Simulation summary

Sn4AsF4Cl (Cm) by rev-vdW-DF2 => shortest distance from As to its first shell of neighbours 2.684 Å, longest distance from As to its first shell of neighbours 2.810 Å
BaGa₂As₂ (P2₁/c) by GGA-PBE => shortest distance from As to its first shell of neighbours 2.554 Å, longest distance from As to its first shell of neighbours 2.610 Å
Cd2As3I (C2/c) by GGA-PBEsol => shortest distance from As to its first shell of neighbours 2.426 Å, longest distance from As to its first shell of neighbours 2.729 Å
Ca₂Mg₄AsBi₃ (Cm) by GGA-PBE => shortest distance from As to its first shell of neighbours 2.716 Å, longest distance from As to its first shell of neighbours 2.783 Å
LaAsO₄ (I4₁/amd), under an applied pressure of 16 GPa by DFT-LDA (remark: doubtful) => shortest distance from As to its first shell of neighbours 1.676 Å, longest distance from As to its first shell of neighbours 1.676 Å
In3AlAs4 (Cm) by DFT-LDA => shortest distance from As to its first shell of neighbours 2.437 Å, longest distance from As to its first shell of neighbours 2.628 Å
H2PbFe2As2O10 (C2/m) by GGA-PBE => shortest distance from As to its first shell of neighbours 1.690 Å, longest distance from As to its first shell of neighbours 1.773 Å
In₄GaP₄As (Cm) by GGA-PBEsol => shortest distance from As to its first shell of neighbours 2.595 Å, longest distance from As to its first shell of neighbours 2.617 Å
HfZrAs₂P₂ (Pm) by GGA-PBE => shortest distance from As to its first shell of neighbours 2.561 Å, longest distance from As to its first shell of neighbours 2.950 Å
Ga5AlP3As3 (Pm) by GGA-PBE => shortest distance from As to its first shell of neighbours 2.462 Å, longest distance from As to its first shell of neighbours 2.488 Å
Y4BiAsO4 (C2/m) by GGA-PBEsol => shortest distance from As to its first shell of neighbours 3.356 Å, longest distance from As to its first shell of neighbours 3.810 Å
Ga₄Al₃As₇ (Cm) by DFT-LDA => shortest distance from As to its first shell of neighbours 2.435 Å, longest distance from As to its first shell of neighbours 2.445 Å
TaNbW₂As₈ (Cm) by r²SCAN => shortest distance from As to its first shell of neighbours 2.450 Å, longest distance from As to its first shell of neighbours 3.024 Å
AgCuMn₂As₂ (Pm) by GGA-PBE => shortest distance from As to its first shell of neighbours 2.416 Å, longest distance from As to its first shell of neighbours 2.856 Å
Nb6AsP5 (C2) by GGA-PBE => shortest distance from As to its first shell of neighbours 2.575 Å, longest distance from As to its first shell of neighbours 2.607 Å
NbWAsP₃ (Cm) by GGA-PBEsol => shortest distance from As to its first shell of neighbours 2.567 Å, longest distance from As to its first shell of neighbours 2.852 Å
In₆Al₂N₇As (Cm) by GGA-PBE => shortest distance from As to its first shell of neighbours 2.497 Å, longest distance from As to its first shell of neighbours 2.568 Å
LaAsTe₃ (P2₁/m) by GGA-PBE => shortest distance from As to its first shell of neighbours 2.646 Å, longest distance from As to its first shell of neighbours 2.657 Å
Nb₆As₅P (C2) by GGA-PBEsol => shortest distance from As to its first shell of neighbours 2.582 Å, longest distance from As to its first shell of neighbours 2.624 Å
SbNb2AsO10 (Pm) by r²SCAN => shortest distance from As to its first shell of neighbours 1.714 Å, longest distance from As to its first shell of neighbours 2.038 Å
In₂Ga₄PAs₅ (Pm) by GGA-PBE => shortest distance from As to its first shell of neighbours 2.454 Å, longest distance from As to its first shell of neighbours 2.666 Å
MoAs₂ (C2/m) by r²SCAN => shortest distance from As to its first shell of neighbours 2.439 Å, longest distance from As to its first shell of neighbours 2.948 Å
In₃Al₂As₅ (Cm) by GGA-PBE => shortest distance from As to its first shell of neighbours 2.479 Å, longest distance from As to its first shell of neighbours 2.687 Å
AsI₃ (R3̄), +1.6% strain along the [11̄00] axis, no transverse cell relaxation by r²SCAN+D3(BJ) (remark: doubtful) => shortest distance from As to its first shell of neighbours 2.660 Å, longest distance from As to its first shell of neighbours 3.253 Å
InTaAs₂Cl₂ (Pm) by PBE+D3(BJ) => shortest distance from As to its first shell of neighbours 2.468 Å, longest distance from As to its first shell of neighbours 2.667 Å
SrCaNi4As4 (C2/m) by GGA-PBEsol => shortest distance from As to its first shell of neighbours 2.321 Å, longest distance from As to its first shell of neighbours 2.672 Å
TaNb2AsO10 (Pm) by r²SCAN => shortest distance from As to its first shell of neighbours 1.659 Å, longest distance from As to its first shell of neighbours 1.948 Å
Ga₃Al₄P₂As₅ (Cm) by GGA-PBEsol => shortest distance from As to its first shell of neighbours 2.442 Å, longest distance from As to its first shell of neighbours 2.461 Å
Cu₄BiAs₃S₄ (Pm) by GGA-PBEsol => shortest distance from As to its first shell of neighbours 2.284 Å, longest distance from As to its first shell of neighbours 2.543 Å